DFT results

| Crystal | System | Functional | Remark | Result |
|---|---|---|---|---|
| anatase TiO2 supercell of 8 formula units with 1 Ca and 2 Ta substituting for Ti | lowest-energy config. found, stress = 0, SG P1, ideal anatase axes, a ≤ b, single domain, const. strain, T = 0 K | GGA-PBEsol | the same calculation in r2SCAN+rVV10 missed its lab check; the field probably drives it into or near another form; the cell is polar, so this may be a frozen ferroelectric's response | b-axis large-signal dielectric constant κ for a ±1 MV/cm field swing 93.4; field-induced polarization at 1 MV/cm along the b axis, for the stiffer field polarity 5.06 μC cm⁻²; stored energy density U under an electric field of 1 MV/cm in the less polarizable sense along b 2.59 J/cm³; induced dipole moment per unit volume at 1 MV/cm along the dielectrically softer sense of b 11.31 μC cm⁻²; W_st (1 MV/cm, E ∥ b, softer sense) 6.78 J/cm³ |
| rutile TiO2 | single-domain Cm film, coherent (111) epitaxy on RuO2, ideal rutile axes chosen so that a ≤ b, fixed-strain response at 0 K | GGA-PBEsol | the same calculation in r2SCAN+rVV10 missed its lab check; its symmetry isn't settled; undoped rutile TiO2 comes out much too soft | out-of-plane dielectric constant between fields of ±1 MV/cm 402; through-thickness polarization induced by a 1 MV/cm field (polarity with the weaker response) 35.35 μC cm⁻²; stored energy density at an out-of-plane field of 1 MV/cm in the stiffer direction 17.88 J/cm³ |
| Ruddlesden-Popper Sr2TiO4 | (001) film at +2% biaxial strain, space group I4/mmm, the ideal Ruddlesden-Popper cell's axes a ≤ b, single domain at 0 K and fixed strain | r2SCAN+rVV10 with PBEsol's Born charges and ε∞ | this method missed its lab check; functionals disagree on whether it's polar | out-of-plane dielectric constant between fields of ±1 MV/cm 17.2; out-of-plane induced polarization at 1 MV/cm 1.44 μC cm⁻²; out-of-plane energy storage density at 1 MV/cm 0.72 J/cm³ |
| Ruddlesden–Popper (RP) compound Ca3Hf2O7 | (001) film at 0% biaxial strain, space group Cmc21, the ideal Ruddlesden-Popper cell's axes a ≤ b, single domain at 0 K and fixed strain | r2SCAN+rVV10 with PBEsol's Born charges and ε∞ | not checked against measurements | out-of-plane dielectric constant between fields of ±1 MV/cm 18.7; out-of-plane induced polarization at 1 MV/cm 1.56 μC cm⁻²; out-of-plane energy storage density at 1 MV/cm 0.78 J/cm³ |
| anatase (TiO2)_8 containing 1 substitutional Si at Ti positions | (001) film, +2% epitaxial strain, P-42m phase, ideal anatase axes, a ≤ b, monodomain, at constant strain and T = 0 K | r2SCAN+rVV10 with PBEsol's Born charges and ε∞ | this method missed its lab check | out-of-plane dielectric constant between fields of ±1 MV/cm 23.0; out-of-plane induced polarization at 1 MV/cm 1.95 μC cm⁻²; out-of-plane energy storage density at 1 MV/cm 0.98 J/cm³ |
| rutile TiO2 with 1 Zn for Ti and 2 interstitial H in 8 formula units | lowest arrangement found, stress-free, space group Cm, the ideal rutile cell's axes a ≤ b, single domain at 0 K and fixed strain | LDA | the same calculation in r2SCAN+rVV10 missed its lab check; undoped rutile TiO2 comes out much too soft | differential permittivity along c averaged over fields from −1 to +1 MV/cm 82.2; ΔP_c at 1 MV/cm 7.19 μC cm⁻²; c-axis energy storage density (ESD) at 1 MV/cm 3.56 J/cm³ |
| perovskite SrTiO3 with 2 Ga for Ti and 1 O vacancy in 8 formula units | lowest arrangement found, stress-free, space group Pm, pseudocubic axes a ≤ b ≤ c, single domain at 0 K and fixed strain | GGA-PBEsol | the same calculation in r2SCAN+rVV10 missed its lab check; the cell is polar, so this may be a frozen ferroelectric's response; its symmetry isn't settled; omits the quantum motion that keeps real SrTiO3 non-polar | differential permittivity along c averaged over fields from −1 to +1 MV/cm 183; ΔP_c at 1 MV/cm 16.11 μC cm⁻²; c-axis energy storage density (ESD) at 1 MV/cm 4.44 J/cm³ |
| perovskite cell of 4 SrTiO3 units with co-substitution of 1 Sr by La and 1 Ti by Al | lowest arrangement found, (001) film clamped to the lattice of SrMoO3, space group P1, pseudocubic axes a ≤ b, single domain at 0 K and fixed strain | LDA | the same calculation in r2SCAN+rVV10 missed its lab check; for one orientation of the dopants; the cell is polar, so this may be a frozen ferroelectric's response; omits the quantum motion that keeps real SrTiO3 non-polar | out-of-plane dielectric constant between fields of ±1 MV/cm 46.6; through-thickness polarization induced by a 1 MV/cm field (polarity with the weaker response) 4.01 μC cm⁻²; stored energy density at an out-of-plane field of 1 MV/cm in the stiffer direction 1.99 J/cm³ |
| perovskite SrTiO3 supercell of 8 formula units with 1 Ti replaced by Mg and another 2 by Ta | lowest-energy configuration found, zero stress, space group P4, pseudocubic axes a ≤ b ≤ c, single-domain response at 0 K and constant strain | LDA | the same calculation in r2SCAN+rVV10 missed its lab check; the cell is polar, so this may be a frozen ferroelectric's response; omits the quantum motion that keeps real SrTiO3 non-polar | b-axis large-signal dielectric constant κ for a ±1 MV/cm field swing 130; induced dielectric polarization P_ind (E ∥ b, 1 MV/cm) 11.45 μC cm⁻²; volumetric capacitive energy density at 1 MV cm⁻¹ along b 4.41 J/cm³ |
| rutile TiO2–ZrO2 with (001) superlattice ordering | 1 and 1 cation planes in turn, stress-free, space group Cmc21, the ideal rutile cell's axes a ≤ b, single domain at 0 K and fixed strain | r2SCAN+rVV10 with PBEsol's Born charges and ε∞ | this method missed its lab check; the cell is polar, so this may be a frozen ferroelectric's response; undoped rutile TiO2 comes out much too soft | k value normal to the layers between fields of ±1 MV/cm 47.8; polarization induced by 1 MV/cm (normal to the layers, in the stiffer sense) 4.01 μC/cm²; energy density stored at 1 MV/cm (normal to the layers, in the stiffer sense) 2.01 J/cm³; polarization induced by 1 MV/cm (normal to the layers, in the softer sense) 4.28 μC/cm²; energy density stored at 1 MV/cm (normal to the layers, in the softer sense) 1.54 J/cm³ |
| perovskite YAlO3 | stress-free, space group Pnma, pseudocubic axes a ≤ b ≤ c, single domain at 0 K and fixed strain | GGA-PBEsol | not checked against measurements | differential permittivity along c averaged over fields from −1 to +1 MV/cm 17.1; ΔP_c at 1 MV/cm 1.43 μC cm⁻²; c-axis energy storage density (ESD) at 1 MV/cm 0.72 J/cm³ |
| rutile TiO2 | (101) film at -2% biaxial strain, space group P21/c, the ideal rutile cell's axes, single domain at 0 K and fixed strain | GGA-PBEsol | the same calculation in r2SCAN+rVV10 missed its lab check; undoped rutile TiO2 comes out much too soft | out-of-plane dielectric constant between fields of ±1 MV/cm 314; out-of-plane induced polarization at 1 MV/cm 27.67 μC cm⁻²; out-of-plane energy storage density at 1 MV/cm 10.71 J/cm³ |
| rutile TiO2–ZrO2 with (100) superlattice ordering | 2 and 1 cation planes in turn, stress-free, space group Pnn2, the ideal rutile cell's axes, single domain at 0 K and fixed strain | r2SCAN+rVV10 with PBEsol's Born charges and ε∞ | this method missed its lab check; the rutile cell can't hold a distortion that may lower it; the cell is polar, so this may be a frozen ferroelectric's response; undoped rutile TiO2 comes out much too soft | k value normal to the layers between fields of ±1 MV/cm 58.6; P(1 MV/cm) − P(0) normal to the layers 5.10 μC cm⁻²; stored energy density ∫E dP from 0 to 1 MV/cm normal to the layers 2.53 J/cm³ |
| perovskite SrHfO3 with 2 Y for Hf and 1 O vacancy in 8 formula units | lowest arrangement found, stress-free, space group Pm, pseudocubic axes a ≤ b ≤ c, single domain at 0 K and fixed strain | r2SCAN+rVV10 with PBEsol's Born charges and ε∞ | not checked against measurements | large-signal permittivity along a over ±1 MV/cm 31.4; induced dipole moment per unit volume along a at 1 MV/cm 2.69 μC cm⁻²; ESD at 1 MV/cm along a 1.35 J/cm³ |
| anatase (TiO2)_8 containing 1 substitutional Te at Ti positions | stress-free, space group P-42m, the ideal anatase cell's axes a ≤ b, single domain at 0 K and fixed strain | LDA | the same calculation in r2SCAN+rVV10 missed its lab check; functionals disagree on whether it's polar; the gap is narrow, which makes responses unsure | large-signal permittivity along a over ±1 MV/cm 91.9; induced dipole moment per unit volume along a at 1 MV/cm 8.05 μC cm⁻²; ESD at 1 MV/cm along a 3.92 J/cm³ |
| anatase TiO2 supercell of 16 formula units with 2 Ti replaced by La and 1 O vacancy | lowest arrangement found, stress-free, space group Pm, the ideal anatase cell's axes a ≤ b, single domain at 0 K and fixed strain | LDA | the same calculation in r2SCAN+rVV10 missed its lab check; the anatase cell is partly reconstructed; functionals give different space groups; the cell is polar, so this may be a frozen ferroelectric's response | large-signal permittivity along a over ±1 MV/cm 67.4; induced dipole moment per unit volume along a at 1 MV/cm 5.88 μC cm⁻²; ESD at 1 MV/cm along a 2.70 J/cm³ |
| 4-formula-unit SrTiO3 perovskite supercell with 1 Ba substituted for Sr | (001) film at -2% biaxial strain, space group Cmm2, pseudocubic axes a ≤ b, single domain at 0 K and fixed strain | r2SCAN+rVV10 with PBEsol's Born charges and ε∞ | this method missed its lab check; for one orientation of the dopants; the cell is polar, so this may be a frozen ferroelectric's response; its symmetry isn't settled; omits the quantum motion that keeps real SrTiO3 non-polar | out-of-plane dielectric constant between fields of ±1 MV/cm 43.1; through-thickness polarization induced by a 1 MV/cm field (polarity with the weaker response) 3.08 μC cm⁻²; stored energy density at an out-of-plane field of 1 MV/cm in the stiffer direction 1.50 J/cm³ |
| rock-salt MgO with 1 Sr for Mg in 16 formula units | stress-free, space group Im-3m, pseudocubic axes a ≤ b ≤ c, single domain at 0 K and fixed strain | GGA-PBEsol | not checked against measurements; r2SCAN+rVV10 misses the rise in permittivity seen in real (Be,Mg)O films | differential permittivity along c averaged over fields from −1 to +1 MV/cm 13.0; ΔP_c at 1 MV/cm 1.06 μC cm⁻²; c-axis energy storage density (ESD) at 1 MV/cm 0.53 J/cm³ |
| rutile TiO2 codoped with 2 In_Ti and 2 Cl_O per 8 f.u. | lowest arrangement found, stress-free, space group Imma, the ideal rutile cell's axes a ≤ b, single domain at 0 K and fixed strain | GGA-PBEsol | the same calculation in r2SCAN+rVV10 missed its lab check; undoped rutile TiO2 comes out much too soft | b-axis large-signal dielectric constant κ for a ±1 MV/cm field swing 128; induced dielectric polarization P_ind (E ∥ b, 1 MV/cm) 11.23 μC cm⁻²; volumetric capacitive energy density at 1 MV cm⁻¹ along b 4.60 J/cm³ |
| perovskite SrTiO3 with 1 Y for Ti and 1 interstitial H in 4 formula units | lowest arrangement found, stress-free, space group P1, pseudocubic axes a ≤ b ≤ c, single domain at 0 K and fixed strain | r2SCAN+rVV10 with PBEsol's Born charges and ε∞ | this method missed its lab check; the cell is polar, so this may be a frozen ferroelectric's response; omits the quantum motion that keeps real SrTiO3 non-polar | large-signal permittivity along a over ±1 MV/cm 72.5; electric-field-induced polarisation at 1 MV/cm along the stiffer of the ±a directions 5.78 μC cm⁻²; stored energy density ∫E dP from 0 to 1 MV/cm along a, in the stiffer sense 2.74 J/cm³; polarization change ΔP along a under 1 MV/cm applied in the dielectrically softer sense 6.89 μC cm⁻²; stored energy density ∫E dP from 0 to 1 MV/cm along a, in the softer sense 3.36 J/cm³ |
| Na-substituted SrTiO3 perovskite (2 Na replacing Sr, 1 O vacancy, 4-f.u. cell) | stress-free monoclinic cell (Cm), most stable ordering examined, a ≤ b ≤ c in pseudocubic notation, constant-strain values for one domain at 0 K | GGA-PBEsol | the same calculation in r2SCAN+rVV10 missed its lab check; omits the quantum motion that keeps real SrTiO3 non-polar | large-signal permittivity along a over ±1 MV/cm 44.4; induced dipole moment per unit volume along a at 1 MV/cm 3.85 μC cm⁻²; ESD at 1 MV/cm along a 1.90 J/cm³ |
| perovskite-structured SrTiO3 | (111) film clamped to the lattice of LaNiO3, space group C2/m, pseudocubic axes a ≤ b ≤ c, single domain at 0 K and fixed strain | LDA | the same calculation in r2SCAN+rVV10 missed its lab check; omits the quantum motion that keeps real SrTiO3 non-polar | out-of-plane dielectric constant between fields of ±1 MV/cm 165; out-of-plane induced polarization at 1 MV/cm 14.55 μC cm⁻²; out-of-plane energy storage density at 1 MV/cm 6.51 J/cm³ |
| perovskite BaZrO3 with 1 Ca for Ba in 8 formula units | stress-free, space group Pm, pseudocubic axes a ≤ b ≤ c, single domain at 0 K and fixed strain | LDA | not checked against measurements; the cell is polar, so this may be a frozen ferroelectric's response | large-signal permittivity along a over ±1 MV/cm 45.0; induced dipole moment per unit volume along a at 1 MV/cm 3.90 μC cm⁻²; ESD at 1 MV/cm along a 1.95 J/cm³ |
| 4-formula-unit SrTiO3 perovskite supercell with 1 Hf substituted for Ti | (110) film, -2% biaxial strain, space group P1, pseudocubic axes with a ≤ b, single domain, T = 0 K, constant strain | r2SCAN+rVV10 with PBEsol's Born charges and ε∞ | this method missed its lab check; for one orientation of the dopants; seems to include a switch that may be irreversible; the cell is polar, so this may be a frozen ferroelectric's response; omits the quantum motion that keeps real SrTiO3 non-polar | out-of-plane dielectric constant between fields of ±1 MV/cm 202; through-thickness polarization induced by a 1 MV/cm field (polarity with the weaker response) 4.96 μC cm⁻²; stored energy density at an out-of-plane field of 1 MV/cm in the stiffer direction 2.35 J/cm³ |
| a (100) superlattice of anatase TiO2 and SiO2 | 1 and 1 cation planes in turn, stress-free, space group P21/m, the ideal anatase cell's axes, single domain at 0 K and fixed strain | LDA | the same calculation in r2SCAN+rVV10 missed its lab check | k value normal to the layers between fields of ±1 MV/cm 14.3; P(1 MV/cm) − P(0) normal to the layers 1.18 μC cm⁻²; stored energy density ∫E dP from 0 to 1 MV/cm normal to the layers 0.59 J/cm³ |
| rutile TiO2–HfO2 with (001) superlattice ordering | alternating 2 and 1 cation planes, relaxed to zero stress, space group P21/c, ideal rutile axes with a ≤ b, single-domain response at constant strain and 0 K | r2SCAN+rVV10 with PBEsol's Born charges and ε∞ | this method missed its lab check; the rutile cell can't hold a distortion that may lower it; functionals give different space groups; undoped rutile TiO2 comes out much too soft | k value normal to the layers between fields of ±1 MV/cm 90.1; P(1 MV/cm) − P(0) normal to the layers 7.89 μC cm⁻²; stored energy density ∫E dP from 0 to 1 MV/cm normal to the layers 3.94 J/cm³ |
| Ruddlesden–Popper (RP) compound Ca4Sn3O10 | stress-free, space group P21/c, the ideal Ruddlesden-Popper cell's axes a ≤ b, single domain at 0 K and fixed strain | r2SCAN+rVV10 with PBEsol's Born charges and ε∞ | not checked against measurements; the Ruddlesden-Popper cell can't hold tilts that may lower it | differential permittivity along c averaged over fields from −1 to +1 MV/cm 14.6; ΔP_c at 1 MV/cm 1.21 μC cm⁻²; c-axis energy storage density (ESD) at 1 MV/cm 0.60 J/cm³ |
| rutile TiO2 codoped with 1 B_Ti and 1 F_O per 8 f.u. | lowest-energy ordering found, stress-free lattice, symmetry P1, ideal rutile axes chosen so that a ≤ b, single domain, mechanically clamped response at 0 K | LDA | the same calculation in r2SCAN+rVV10 missed its lab check; the cell is polar, so this may be a frozen ferroelectric's response; undoped rutile TiO2 comes out much too soft | b-axis large-signal dielectric constant κ for a ±1 MV/cm field swing 73.1; field-induced polarization at 1 MV/cm along the b axis, for the stiffer field polarity 6.28 μC cm⁻²; stored energy density U under an electric field of 1 MV/cm in the less polarizable sense along b 3.09 J/cm³; induced dipole moment per unit volume at 1 MV/cm along the dielectrically softer sense of b 6.50 μC cm⁻²; W_st (1 MV/cm, E ∥ b, softer sense) 3.25 J/cm³ |
| perovskite SrTiO3 with 1 Mg for Sr in 4 formula units | stress-free, space group Pm, pseudocubic axes a ≤ b ≤ c, single domain at 0 K and fixed strain | r2SCAN+rVV10 with PBEsol's Born charges and ε∞ | this method missed its lab check; the cell is polar, so this may be a frozen ferroelectric's response; omits the quantum motion that keeps real SrTiO3 non-polar | b-axis large-signal dielectric constant κ for a ±1 MV/cm field swing 91.6; induced dielectric polarization P_ind (E ∥ b, 1 MV/cm) 8.02 μC cm⁻²; volumetric capacitive energy density at 1 MV cm⁻¹ along b 3.73 J/cm³ |
| anatase TiO2 supercell of 8 formula units with 1 B and 1 Ta substituting for Ti | lowest-energy config. found, stress = 0, SG P1, ideal anatase axes, a ≤ b, single domain, const. strain, T = 0 K | LDA | the same calculation in r2SCAN+rVV10 missed its lab check; the cell is polar, so this may be a frozen ferroelectric's response | b-axis large-signal dielectric constant κ for a ±1 MV/cm field swing 40.7; field-induced polarization at 1 MV/cm along the b axis, for the stiffer field polarity 3.48 μC cm⁻²; stored energy density U under an electric field of 1 MV/cm in the less polarizable sense along b 1.72 J/cm³; induced dipole moment per unit volume at 1 MV/cm along the dielectrically softer sense of b 3.55 μC cm⁻²; W_st (1 MV/cm, E ∥ b, softer sense) 1.78 J/cm³ |
| rutile TiO2 with 1 Zr for Ti in 8 formula units | (110) film at 0% biaxial strain, space group C2/m, the ideal rutile cell's axes a ≤ b, single domain at 0 K and fixed strain | GGA-PBEsol | the same calculation in r2SCAN+rVV10 missed its lab check; for one orientation of the dopants; undoped rutile TiO2 comes out much too soft | out-of-plane dielectric constant between fields of ±1 MV/cm 152; out-of-plane induced polarization at 1 MV/cm 13.41 μC cm⁻²; out-of-plane energy storage density at 1 MV/cm 5.79 J/cm³ |
| perovskite PbTiO3 | (001) film at -1% biaxial strain, space group P4mm, pseudocubic axes a ≤ b, single domain at 0 K and fixed strain | LDA | the same calculation in r2SCAN+rVV10 missed its lab check; functionals give different space groups; the cell is polar, so this may be a frozen ferroelectric's response | out-of-plane dielectric constant between fields of ±1 MV/cm 35.6; through-thickness polarization induced by a 1 MV/cm field (polarity with the weaker response) 2.94 μC cm⁻²; stored energy density at an out-of-plane field of 1 MV/cm in the stiffer direction 1.45 J/cm³ |